First-principles data

According to r2SCAN meta-GGA, tetragonal CaMg2AsN (P4/mmm) has an effective mass of conduction electrons within the a–b plane of 0.17 m0 and a me* along c of 0.047 m0.